Calculated properties

rhombohedral Ni6As (space group #148) by DFT-PBE -> largest atomic magnetic moment 0.18 μ_B, magnetic polarization J 0.15 T, abs(P(EF)) 46 %, energy gain of the FM state over the most stable alternative spin configuration 0.5 meV per magnetic atom
hexagonal AcF3 (space group #176) by DFT (r2SCAN) -> E_f -4.5 eV/atom
cubic Ti2Sc2As3 (space group #199) by DFT-PBEsol -> E_f -1.1 eV/atom
LuNiSi (space group Pnma) by DFT-PBE -> E_f -0.8 eV/atom
monoclinic Mn9O8F2 (space group #5) by r2SCAN+U -> V/N 13 Å3/atom
trigonal Al2Cs2Sb2O7 (space group #164) by hybrid DFT (HSE06) -> V/N 20 Å3/atom
Li6BN3 (space group P63/m) by hybrid DFT (HSE06) -> calculated Eg 3.8 eV
Ag2RuNbO6 (space group R3) by DFT (r2SCAN) -> E_f -1.4 eV/atom
SrMn3O4 (space group Pmn21), transition: Curie by r2SCAN linear response -> Curie-Weiss temperature from linear response -788 K
trigonal NbCrMnO6 (space group #149) by r2SCAN+rVV10 -> E_f -2.4 eV/atom
monoclinic UB2O6 (space group #15) by r2SCAN+rVV10 -> density ρ 5.27 g/cc, formation energy ΔEcp relative to the most competing phases -12 meV/atom, cohesion energy 6.85 eV/atom; vs experimental value: density = 5.1 g/cm³ (calculated from X-ray cell, X-ray diffraction)
cubic perovskite CsYbF3 (space group Pm-3m) by PBE0 -> E_f -3.5 eV/atom
rhombohedral Cd13Mg4Cs2 (space group #160) by DFT (r2SCAN) -> E_f -0.1 eV/atom
rhombohedral TcO3Cl (space group #160) by r2SCAN+rVV10 -> density ρ 3.03 g/cc, cohesion energy 4.55 eV/atom
Cu2B3S4 (space group P-3m1) by DFT-PBE -> E_f -0.2 eV/atom
monoclinic CaB2O4 (space group #5) by DFT (r2SCAN) -> calculated Eg 6.9 eV